Computed values

[PBEsol+U] trigonal ordered Mg0.5Zn0.5Se [#156], P3m1 order with 12% unlike pairs (remark: doubtful: it includes the strain energy of another functional's geometry): energy relative to the P3m1 order with 38% unlike pairs = -3.768 meV/atom